ordered Hf₀.₅Zr₀.₅O₂ [P1̄, no. 2], phosphorus dopant on an oxygen site (P(O)), an ordered alloy, on the 2i site with 1 Hf + 2 Zr + 1 O neighbours at a mean 2.20 Å; DD-RSH-CAM (remark: the carriers may be the host's own; a charge may not be stable; this method missed its lab check); lower limit of the stable charge states -3 e